First-principles data

We ran ωB97M-V/C-PCM//B3LYP-D4 on hydrolysis of the In–As bond in the InAs cluster model In(OH)2(H2O)-AsH2 by H2O in aqueous solution (hydrolysis pathway, in pure water, 6 extra water molecules treated explicitly) (remark: this method missed its lab check; includes the metal's uptake of water; the metal may hold too few waters) and found that its ΔG_RC relative to isolated reactants (T = 25 °C) is -39.8 kJ mol⁻¹, its first-TS Gibbs energy measured from the separated reactants, 2 H transfers, 25 °C is 91.7 kJ mol⁻¹, its ΔG(separated reactants → intermediate) at 25 °C (bond intact, no new groups on the metal other than aqua ligands) is 25.2 kJ mol⁻¹, its G(TS2) − G(separated reactants) for the In–As bond-breaking step at 25 °C is 19.7 kJ mol⁻¹ and its Gibbs free energy of the product complex relative to the separated reactants at 25 °C is 16.5 kJ mol⁻¹.
We ran transition-state theory on ωB97M-V//r2SCAN+rVV10 on the reaction O-InMe2* + O3 → O-InMe(CH2-OOOH)* (oxidant's insertion; following O-H* + InMe3 → O-InMe2* + CH4; the grafted In is bonded to one O and one OH of the surface) on hydroxylated (111) surface of bixbyite-type In2O3, bearing 3.4 bridging OH groups per square nanometre (1.78 nm² surface cell) (remark: not checked against measurements; a higher saddle may lie on the way; a lower path may exist; one determinant describes ozone poorly) and found that its log10 of the number of barrier crossings per second per free site from the gas at 1 Torr, 100 °C is -3.6, its log10 of the number of barrier crossings per second per free site from the gas at 1 Torr, 200 °C is -2.5, its log10 of the number of barrier crossings per second per free site from the gas at 1 Torr, 300 °C is -1.8, its log10 of the number of barrier crossings per second per free site from the gas at 1 Torr, 400 °C is -1.2, its log10 of the rate coefficient in s⁻¹ for crossing the barrier out of the adsorbed state at 100 °C is -1.7 and its log10 of the rate coefficient in s⁻¹ for crossing the barrier out of the adsorbed state at 200 °C is 1.6.
We ran PBE0-D3(BJ)/SMD//B3LYP-D4 with no outer waters on the aqueous conversion of [Ru(C10H13N2O8)(H2O)] (octahedral, doublet, ligand bound by 2 amine N and 3 carboxyl O, protonated at carboxyl O) to [Ru(C10H13N2O8)] (octahedral, doublet, ligand bound by 2 amine N and 4 carboxyl O, protonated at carboxyl O) (balanced by liquid water; ligand, in any protonation state: ethylenediaminetetraacetate) (remark: not checked against measurements) and found that its standard free energy change ΔG° at 25 °C is 12.6 kJ mol⁻¹.
We ran DFT-r2SCAN on an In atom (bonded to 6 O; 3.31 Å from the defect) at interstitial H (charge -1; as H on metal; nearest metals Ga at 1.7 Å, In at 1.9 Å, Ga at 3.0 Å, Ga at 3.3 Å and In at 3.3 Å) in non-crystalline In-Ga oxide of metal composition In:Ga = 1:2 (remark: such values missed their lab check, which had only other elements; a learned potential made the glass; usually not the lowest form at this charge) and found that its QCC C_Q for In-115 is -300 MHz and its asymmetry parameter of the nuclear quadrupole interaction is 0.29.
We ran r2SCAN+rVV10 on the reaction Ti(OiPr)4 → Ti(OiPr)3* + OiPr* (dissociative adsorption) on bare TiO2(101) (anatase) (1.16 nm² surface cell) (remark: this method missed its lab check on barriers; a higher saddle may lie on the way; crowded by its periodic images; the saddle covers only a later part of the step; the saddle covers only part of the step) and found that its reverse barrier height E_b,rev is 0.19 eV.
We ran ωB97M-V/C-PCM//B3LYP-D4 on the aqueous oxidation of the Si-C bond of SiF3-CH2SiH3 (a cluster model of SiC or SiCO) by H2O2 (3 further explicit waters, etchant at 1 mol/L, multistep oxidation) (remark: this method missed its lab check) and found that its ΔG_RC relative to isolated reactants (T = 25 °C) is 35.8 kJ mol⁻¹, its free energy ΔG of the reaction intermediate referenced to infinitely separated reactants (adduct, 25 °C) is 59.6 kJ mol⁻¹ and its Gibbs free energy of the product complex relative to the separated reactants at 25 °C is -276.2 kJ mol⁻¹.
When the reaction Si-C + CH3OH → Si-OCH3 + H-C of one molecule with one Si-C bond in amorphous SiOCN containing 11 atomic percent hydrogen (modeled as Si40O40N18C10H14) (one site selected for low TS energy, d(Si–C) = 1.91 Å, attacked Si with 1 O and 3 C neighbors, leaving C with 4 Si, ∠Si–C–Si = 106°, 107°, 122° from the attacked bond) is calculated with r2SCAN+rVV10 (remark: this method missed its lab check on reaction energies; the glass is a bond-switching model), the reaction free energy (25 °C, 1 bar of each gas) is 0.78 eV, the reaction free energy (400 °C, 1 bar of each gas) is 1.51 eV and the reaction free energy (900 °C, 1 bar of each gas) is 2.45 eV.
We ran RPBE on rescaled r2SCAN geometries on the iodine interstitial (I_i) in RuAl (ruthenium aluminide) (space group Pm-3m) (I_Al plus the kicked-out Al atom, p_I2 = 1 bar, competing compounds not considered) (remark: not checked against measurements; the lowest interstitial has a host atom off its site, which may take a high barrier to reach; the small cell strains the interstitial, raising its energy) and found that its log₁₀ c_eq (dissolved I atoms per host atom, T = 100 °C) is -116.9, its log₁₀ c_eq (dissolved I atoms per host atom, T = 400 °C) is -66.7 and its log₁₀ c_eq (dissolved I atoms per host atom, T = 800 °C) is -43.4.
When an O atom (neighbours Zn at 1.98 Å (which has 5 O), In at 2.07 Å (6 O), In at 2.15 Å (7 O), In at 2.28 Å (6 O)) in amorphous In-Ga-Zn-O (In:Ga:Zn = 2:1:1) (no defects, quench #8, broadening = 1 eV, energy calibrated to expt. ZnO peak) is calculated with LAK with a full core hole on r2SCAN geometries (remark: such values missed their lab check; a learned potential made the glass), the X-ray absorption onset E_onset at the O K edge (0.25 Mb criterion) is 532.03 eV, the normalized first moment of the O K-edge XAS spectrum over 528–548 eV is 538.49 eV, the O K-edge NEXAFS peak position (1st of 2) is 533.9 eV and the energy position of oxygen K-edge XANES peak 2 of 2 is 538.4 eV.
We ran ωB97M-V//ωB97X-D3(BJ) on the gas-phase dissociative electron attachment e⁻ + SbCl2(NEt2) → SbCl(NEt2)⁻ + Cl (remark: not checked against measurements) and found that its 0 K thermochemical limit for the reaction is 1.92 eV.
We ran G0W0@r2SCAN + r2SCAN+rVV10 relaxation energies on Sn on Se's site in orthorhombic Sb2Se3 (space group Pnma) (on the 4c site with 3 Sb neighbours at a mean 2.87 Å) (remark: not converged with the cell's size; not checked against measurements) and found that its (4+/2+) thermodynamic transition level above the valence band edge is 0.54 eV.
When a gain peak (mostly the O-H stretch of weakly hydrogen-bonded OH bonded to Si; the 3rd highest in wavenumber of 3 such) in the infrared difference spectrum (after less before, reacting groups only, field normal to the surface, 20 cm-1 line width) of the step Hf-O-H* + TiCl4 → Hf-O-TiCl3* + HCl (earlier: HfCl4 binds at O-H and loses Cl as HCl, then H2O replaces the grafted group's Cl with OH, releasing HCl (three times)) on OH-terminated α-cristobalite SiO2(101) with 4.9 single Si-OH groups per nm² (cell area 1.6 nm²) is calculated with r2SCAN+rVV10 (remark: not checked against measurements; the product may have lower forms), the IR intensity gain per cell, expressed as a single line of equal peak height is 190 km/mol.